Calculated properties

1. the reaction CH3CH2I* → CH3CHI* + H* on Ru(0001) precovered with 3.1 Me-amd per nm², 1.59 nm² cell, Me-amd: N,N'-dimethylacetamidinate: harmonic transition-state theory on RPBE//rev-vdW-DF2 (remark: the barrier may be too high, as the path starts above the reactants' lowest state; further bonds break past the saddle; the reactant is unbound in this method, so this means little) log10 kf(200 °C) in s⁻¹ -9.1, log10 kf(300 °C) in s⁻¹ -5.4, log10 kf(400 °C) in s⁻¹ -2.7
2. MoI₄* → MoI₃* + I* on Si-terminated Mo₃Si(110) with 8.9 Si/nm² preadsorbed, supercell area of 1.35 nm²: harmonic transition-state theory on rev-vdW-DF2 (remark: this method missed its lab check on clean surfaces' barriers; may be too fast, as any rise to the separated fragments isn't counted) log10 kf(200 °C) in s⁻¹ 10.9, log10 kf(300 °C) in s⁻¹ 11.2, log10 kf(400 °C) in s⁻¹ 11.3, log10 of the fraction of gas-phase collisions with the surface that lead to reaction at 300 °C 0.0
3. reaction Ir(C2H4)2(acac)* → Ir(C2H4)(acac)* + C2H4* on Ir(111) precovered with 7.4 O per nm², 1.61 nm² cell, acac: acetylacetonate: harmonic transition-state theory on r²SCAN+rVV10//rev-vdW-DF2 (remark: the same calculation in rev-vdW-DF2 missed its lab check on clean surfaces' barriers; may be too fast, as any rise to the separated fragments isn't counted) log10 kf(200 °C) in s⁻¹ 3.1, log10 kf(300 °C) in s⁻¹ 5.3, log10 kf(400 °C) in s⁻¹ 6.8
4. reaction Ti(N(CH3)2)2Cl2* → Ti(N(CH3)2)Cl2* + N(CH3)2* on Si-terminated C49-TiSi2(021) (axes a < c < b): harmonic transition-state theory on rev-vdW-DF2 (remark: this method missed its lab check on barriers) log10 kf(200 °C) in s⁻¹ 8.3, log10 kf(300 °C) in s⁻¹ 9.1, log10 kf(400 °C) in s⁻¹ 9.7, log10 of the site-normalized backward rate constant in s⁻¹ at unit coverages, 300 °C 5.4, log10 of the fraction of gas-phase collisions with the surface that lead to reaction at 300 °C 0.0
5. the reaction NH3* → NH2* + H* on Rh(211) precovered with 1.7 acac per nm², 1.78 nm² cell, acac: acetylacetonate: harmonic transition-state theory on optB88-vdW//rev-vdW-DF2 (remark: the same calculation in rev-vdW-DF2 missed its lab check on clean surfaces' barriers) log10 kf(200 °C) in s⁻¹ 2.3, log10 kf(300 °C) in s⁻¹ 4.2, log10 kf(400 °C) in s⁻¹ 5.5, log10 of the site-normalized backward rate constant in s⁻¹ at unit coverages, 300 °C 2.2
6. Si₃H₈* → SiH₃SiH₂SiH₂* + H* on the Ni-terminated (100) surface of δ-Ni₂Si (b < a < c setting) with 2.9 PF₃/nm² preadsorbed, supercell area of 1.05 nm²: harmonic transition-state theory on RPBE//rev-vdW-DF2 (remark: the layer rearranges into a higher form than its reference, and a lower one may exist; an adsorbate has partly split; it may split as it lands) log10 kf(200 °C) in s⁻¹ 12.7, log10 kf(300 °C) in s⁻¹ 12.8, log10 kf(400 °C) in s⁻¹ 12.9
7. reaction tmeda* → CH3N(CH2)CH2CH2N(CH3)CH3* + H* on Al-terminated Ni2Al3(10-11), tmeda: tetramethylethylenediamine: harmonic transition-state theory on rev-vdW-DF2 (remark: this method missed its lab check on barriers) log10 kf(200 °C) in s⁻¹ 1.3, log10 kf(300 °C) in s⁻¹ 3.3, log10 kf(400 °C) in s⁻¹ 4.8, log10 of the site-normalized backward rate constant in s⁻¹ at unit coverages, 300 °C -2.5, log10 of the fraction of gas-phase collisions with the surface that lead to reaction at 300 °C -2.3
8. dissociation of cyclo[C(CH₃)(SiI)CHCHCHCH]* into cyclo[C(CH₃)(Si)CHCHCHCH]* and I* on Sc/Si-terminated ScSi(010) (c < a < b setting): harmonic transition-state theory on optB88-vdW//rev-vdW-DF2 (remark: the same calculation in rev-vdW-DF2 missed its lab check on barriers) log10 kf(200 °C) in s⁻¹ 12.4, log10 kf(300 °C) in s⁻¹ 12.4, log10 kf(400 °C) in s⁻¹ 12.4, log10 of the site-normalized backward rate constant in s⁻¹ at unit coverages, 300 °C -9.9
9. elementary step Ta(CH₃)₃Cl₂* → Ta(CH₂)(CH₃)₂Cl₂* + H* on the Al termination of Al₃Ta(110) at 7.2 nm⁻² Cl precoverage, supercell area of 1.4 nm²: harmonic transition-state theory on r²SCAN+rVV10//rev-vdW-DF2 (remark: the same calculation in rev-vdW-DF2 missed its lab check on clean surfaces' barriers; the surface itself rearranges; the layer rearranges into a lower form than its reference; the layer has a lower arrangement that the search missed; counts from the reactant's rearranged layer; may include a further rebuilding of the surface; a lower path may have been missed; may be too fast, as any rise to the separated fragments isn't counted) log10 kf(200 °C) in s⁻¹ -4.1, log10 kf(300 °C) in s⁻¹ -1.2, log10 kf(400 °C) in s⁻¹ 1.0
10. step in which adsorbed Al(CH₃)₂Cl₂ and adsorbed RuCl₃ react to give adsorbed Ru(CH₃)Cl₃ and adsorbed Al(CH₃)Cl₂ on Al/Ru-terminated RuAl(110): harmonic transition-state theory on rev-vdW-DF2 (remark: this method missed its lab check on barriers; a bond is so stretched that an adsorbate may be little more than its pieces; close to its periodic image, so may depend on the cell's size; only an estimate, as no saddle converged) log10 of the forward rate constant in s⁻¹ at 200 °C, per site at unit coverages 10.8, log10 of the forward rate constant in s⁻¹ at 300 °C, per site at unit coverages 10.9, log10 of the forward rate constant in s⁻¹ at 400 °C, per site at unit coverages 11.0
11. MoOF₄* → MoF₄* + O* on Mo(110) precovered with 14.3 Zn/nm², supercell area of 1.12 nm²: harmonic transition-state theory on RPBE//rev-vdW-DF2 (remark: DFT didn't follow the whole path; may be too fast, as any rise to the separated fragments isn't counted) log10 kf(200 °C) in s⁻¹ -7.4, log10 kf(300 °C) in s⁻¹ -4.0, log10 kf(400 °C) in s⁻¹ -1.5, log10 of the fraction of gas-phase collisions with the surface that lead to reaction at 300 °C -17.8
12. elementary step *PF → *F + *P on the Si-terminated (110) surface of Mo₅Si₃: harmonic transition-state theory on RPBE//rev-vdW-DF2 log10 kf(200 °C) in s⁻¹ 9.6, log10 kf(300 °C) in s⁻¹ 10.1, log10 kf(400 °C) in s⁻¹ 10.4, log10 of the site-normalized backward rate constant in s⁻¹ at unit coverages, 300 °C 1.1